Calculated properties

At the HSE06 level, NbZrCN (R3m) shows a calculated bandgap of 0.00 eV.
According to HISS, W₃Se₂Te₄ (P-6m2) (uniaxial [0001] strain of -2.4%) has a calculated minimum vertical band gap of 0.546 eV.